Calculated properties

- KZn₄(BO₃)₃ in No. 13: r²SCAN formation energy -2.13 eV/atom
- Hf3SnO8 in P2: r²SCAN formation energy -3.29 eV/atom
- BaCoF₆ in No. 12: r2SCAN+U formation energy -2.80 eV/atom
- Ba2ScRuO6 in Fm-3m: r²SCAN formation energy -2.77 eV/atom
- americium oxybromide in No. 129: r2SCAN+rVV10 formation energy -2.80 eV/atom; vs experiment: formation enthalpy = -887 kJ/mol (298 K)
- Th3Sb2N2 in C2/m: r²SCAN formation energy -1.62 eV/atom
- EuIrP in No. 198: r²SCAN formation energy -1.22 eV/atom
- Ag₂SnF₆ in No. 136: r²SCAN formation energy -2.06 eV/atom
- CsAg₅Te₃ in No. 136: r2SCAN+rVV10 formation energy -0.35 eV/atom
- Ba₂RuO₅ in No. 107: r²SCAN formation energy -2.06 eV/atom
- V₄OF₁₁ in No. 1: r2SCAN+U formation energy -3.11 eV/atom
- Y₂Ag₃ScS₆ in No. 12: r²SCAN formation energy -1.48 eV/atom
- BaGaTeO6 in P-31c: r²SCAN formation energy -1.76 eV/atom
- CaSn₂O₅ in No. 2: r²SCAN formation energy -2.19 eV/atom
- spinel Y₂CdS₄: r2SCAN+rVV10 formation energy -1.95 eV/atom
- thallium(III) selenide in No. 15: r2SCAN+rVV10 formation energy -0.26 eV/atom
- potassium lutetium sulfide in No. 166: r²SCAN formation energy -2.14 eV/atom
- alpha-PbO2-type tin dioxide in No. 60: r²SCAN formation energy -1.85 eV/atom; vs experiment: SnO2 (tetragonal, P42/mnm): formation enthalpy = -577.6 kJ/mol, or -1.995 eV/atom (298.15 K)
- La3O3S in R-3: r²SCAN formation energy -3.33 eV/atom
- PdP₃O₉ in No. 2: r²SCAN formation energy -1.89 eV/atom
- Ba₃HfTi₂O₉ in No. 164: r²SCAN formation energy -3.48 eV/atom
- Na₂UF₆ in No. 147: r2SCAN+U formation energy -3.62 eV/atom
- Tb2Co(SO4)2(TeO3)2 in P-1: r2SCAN+U formation energy -2.15 eV/atom
- erniggliite (Tl₂SnAs₂S₆): r2SCAN+rVV10 formation energy -0.40 eV/atom